Crystal & Space group & Case & Method & Remark & Result & measured \\
\hline
NbRuCo2 & P4/mmm & +4.5% shear strain between [001] and [110] & SCAN+rVV10 & - & density of electronic states g(E) within roughly 0.2 eV on either side of the Fermi level 0.860 states/eV per atom; mean Fermi speed 3.608 10⁵ m/s; energy relative to the unstrained structure 14.44 meV per atom; σ_shear 8.301 GPa & - \\
hexagonal TiBiS2 & P-6m2, No. 187 & - & GGA-PBEsol & - & density of electronic states g(E) within roughly 0.2 eV on either side of the Fermi level 0.688 states/eV per atom; mean Fermi speed 4.003 10⁵ m/s; degree of spin polarisation around E_F -2.04 %; largest atomic spin magnetic moment 0.143 μ_B & - \\
tetragonal TaAg2Cu3 & P4mm, No. 99 & - & GGA-PBEsol & - & density of electronic states g(E) within roughly 0.2 eV on either side of the Fermi level 0.495 states/eV per atom; Hill-averaged shear modulus G_H 47.73 GPa; modulus of elasticity (Hill average) 129.9 GPa; c11 203.8 GPa; c12 138.2 GPa; c13 136.2 GPa & - \\
Ta5V & Cmmm & +2.25% biaxial strain in the (010) plane, other dimensions held & HSE & - & density of electronic states g(E) within roughly 0.2 eV on either side of the Fermi level 1.051 states/eV per atom; energy relative to the unstrained structure 23.26 meV per atom; average of the two in-plane principal stresses (tension taken as positive) 9.092 GPa & - \\
orthorhombic Ta2Nb2AsSb3 & Pmm2, No. 25 & - & HSE & - & density of electronic states g(E) within roughly 0.2 eV on either side of the Fermi level 0.163 states/eV per atom & - \\
C54 TiSi2 & Fddd & -2.4% biaxial strain in the (001) plane & AM05 & - & density of electronic states g(E) within roughly 0.2 eV on either side of the Fermi level 0.362 states/eV per atom; energy relative to the unstrained structure 19.77 meV per atom; average of the two in-plane principal stresses (tension taken as positive) -10.24 GPa & - \\
SrRh2B2N & I4/mmm & at 2.5 GPa & HSE & - & density of electronic states g(E) within roughly 0.2 eV on either side of the Fermi level 0.135 states/eV per atom & - \\
FeSi & Pm-3m & - & MS0 & - & density of electronic states g(E) within roughly 0.2 eV on either side of the Fermi level 0.083 states/eV per atom & - \\
rock-salt HfC & Fm-3m & - & HISS+SOC & - & density of electronic states g(E) within roughly 0.2 eV on either side of the Fermi level 0.091 states/eV per atom & - \\
tetragonal Ta2ZrVN4 & P4mm, No. 99 & - & vdW-DF3-opt2 & not the ground state; doubtful & density of electronic states g(E) within roughly 0.2 eV on either side of the Fermi level 0.541 states/eV per atom & - \\
α′-Ag3In & Pm-3m, No. 221 & [001]–[110] shear strain: +1.12% & HSE & - & density of electronic states g(E) within roughly 0.2 eV on either side of the Fermi level 0.245 states/eV per atom; mean Fermi speed 14.23 10⁵ m/s; energy relative to the unstrained structure 0.365 meV per atom; σ_shear 0.578 GPa & - \\
tetragonal Y2ZrP3 & I4/mmm, No. 139 & - & GGA-PBEsol & - & density of electronic states g(E) within roughly 0.2 eV on either side of the Fermi level 0.260 states/eV per atom; Hill-averaged shear modulus G_H 72.25 GPa; modulus of elasticity (Hill average) 177.3 GPa; c11 197.2 GPa; c12 97.36 GPa; c13 27.82 GPa & - \\
Ti2InGa & P4/mmm & - & r²SCAN & - & density of electronic states g(E) within roughly 0.2 eV on either side of the Fermi level 0.676 states/eV per atom; mean Fermi speed 3.557 10⁵ m/s & - \\
rhombohedral Zr2Cr3Ir & R-3m, No. 166 & at the lattice parameters of Zr2V3Ir & r²SCAN & - & density of electronic states g(E) within roughly 0.2 eV on either side of the Fermi level 1.186 states/eV per atom & - \\
Ca2Ir3Si & R-3m & - & SG4 & - & density of electronic states g(E) within roughly 0.2 eV on either side of the Fermi level 0.667 states/eV per atom & - \\
rhombohedral YIr2Zn & R3m, No. 160 & at the lattice parameters of YCo2Zn & HISS & doubtful: it relaxed to a cell whose proportions differ from the given one's by over 8% & density of electronic states g(E) within roughly 0.2 eV on either side of the Fermi level 0.358 states/eV per atom; mean Fermi speed 6.384 10⁵ m/s & - \\
A15 V3Pt & Pm-3n, No. 223 & - & revTPSS & - & density of electronic states g(E) within roughly 0.2 eV on either side of the Fermi level 1.435 states/eV per atom & - \\
Hf2TiMnAl3 & P6mm & +1% uniaxial strain along [11-20] & GGA-PBEsol & - & density of electronic states g(E) within roughly 0.2 eV on either side of the Fermi level 0.760 states/eV per atom; degree of spin polarisation around E_F 32.00 %; largest atomic spin magnetic moment 1.589 μ_B; energy relative to the unstrained structure 0.955 meV per atom; uniaxial stress (tension positive) 1.769 GPa & - \\
trigonal TiWTaC3 & P3m1, No. 156 & - & GGA-PBEsol & - & density of electronic states g(E) within roughly 0.2 eV on either side of the Fermi level 0.354 states/eV per atom & - \\
MnCo2Al & Fm-3m & - & r2SCAN+rVV10 & - & density of electronic states g(E) within roughly 0.2 eV on either side of the Fermi level 0.554 states/eV per atom; mean Fermi speed 1.893 10⁵ m/s; degree of spin polarisation around E_F 34.39 %; largest atomic spin magnetic moment 2.894 μ_B & - \\
tetragonal Nb2RuNi & P4/mmm, No. 123 & - & DFT-LDA & - & density of electronic states g(E) within roughly 0.2 eV on either side of the Fermi level 0.851 states/eV per atom; mean Fermi speed 5.107 10⁵ m/s & - \\
NbVN2 & Pmc21 & - & r2SCAN+D3(BJ)+SOC & - & density of electronic states g(E) within roughly 0.2 eV on either side of the Fermi level 0.122 states/eV per atom & - \\
hexagonal ScRhGe & P-62m, No. 189 & - & WC & - & density of electronic states g(E) within roughly 0.2 eV on either side of the Fermi level 0.417 states/eV per atom & - \\
LuZrPSe & R3m & on the lattice of ScZrPSe & GGA-PBEsol & - & density of electronic states g(E) within roughly 0.2 eV on either side of the Fermi level 0.277 states/eV per atom; mean Fermi speed 3.616 10⁵ m/s; isotropically averaged Drude plasma energy 2.384 eV; ω_p (basal plane) 2.632 eV; ω_p ∥ c 1.787 eV; (ρλ)_avg over directions 41.59 10⁻¹⁶ Ω m² & - \\
tetragonal Mg2YAg3 & P4/mmm, No. 123 & at the lattice parameters of Mg2YPd3 & HSE & - & density of electronic states g(E) within roughly 0.2 eV on either side of the Fermi level 0.365 states/eV per atom & - \\
Cs2ZnF5 & P4/mmm & +2% biaxial strain in the (001) plane & r²SCAN & doubtful: the average over energy may be far from the value at the Fermi level itself, and can even change the other way & density of electronic states g(E) within roughly 0.2 eV on either side of the Fermi level 0.876 states/eV per atom & - \\
full-Heusler MnCo2Sn & - & -3% [110] uniaxial strain & DFT-LDA & - & density of electronic states g(E) within roughly 0.2 eV on either side of the Fermi level 0.367 states/eV per atom; mean Fermi speed 4.826 10⁵ m/s; degree of spin polarisation around E_F 66.81 %; largest atomic spin magnetic moment 3.060 μ_B & unstrained MnCo2Sn (L2_1, Fm-3m): ordered moment = 4 μB (for Mn) \\
hexagonal NbNi6Ga & P-6m2, No. 187 & - & SCAN+rVV10 & - & density of electronic states g(E) within roughly 0.2 eV on either side of the Fermi level 0.458 states/eV per atom & - \\
monoclinic RuIrCuAl3 & P2/m, No. 10 & - & PBEsol+SOC & - & density of electronic states g(E) within roughly 0.2 eV on either side of the Fermi level 0.414 states/eV per atom & - \\
monoclinic ZrTiMo2Si4 & Pm, No. 6 & - & GGA-PBEsol & - & density of electronic states g(E) within roughly 0.2 eV on either side of the Fermi level 0.542 states/eV per atom; Hill-averaged shear modulus G_H 96.22 GPa; modulus of elasticity (Hill average) 245.8 GPa; Poisson's ratio from the Hill-averaged bulk and shear moduli 0.277; polycrystalline longitudinal elastic wave velocity v_l 7.104 km/s; transverse sound velocity v_t of the polycrystalline aggregate 3.944 km/s & - \\
tetragonal TaMoW3 & I4mm, No. 107 & - & DFT-LDA & - & density of electronic states g(E) within roughly 0.2 eV on either side of the Fermi level 0.344 states/eV per atom & - \\
rhombohedral YCu2Al & R-3m, No. 166 & - & GGA-PBEsol & - & density of electronic states g(E) within roughly 0.2 eV on either side of the Fermi level 0.403 states/eV per atom; mean Fermi speed 6.036 10⁵ m/s; Hill-averaged shear modulus G_H 39.63 GPa; modulus of elasticity (Hill average) 102.0 GPa; c11 189.9 GPa; c12 65.42 GPa & - \\